Compound, Space group, Functional, Result
NbKOI₄, #5, HSE06, calculated energy gap 1.39 eV
Cd₃Ba₄Li₂P₆(011) surface, #63, r2SCAN, E_vac − E_F 2.54 eV
Ni₁₀CaP₆, #62, r2SCAN, E_f -0.65 eV per atom
barium metasilicate, #14, DD-r²SCANH with spin-orbit coupling, "smallest vertical gap relative to the band gap E_g, both from DD-r2SCANH 0.00 eV"
Ru₂Si, #62, r2SCAN, volume per atom 13.0 Å³ per atom
Y₅S₂, #15, r2SCAN, "specific surface energy of the easiest face in its most favourable termination 0.77 J/m^2; Φ (lowest-energy face, lowest-energy termination) 2.73 eV"
CNSOF₅(001) surface, #62, r²SCAN+rVV10, VBM depth below vacuum 8.21 eV
Sr2Ag3In, Cm, PBEsol, volume per atom 25.5 Å³ per atom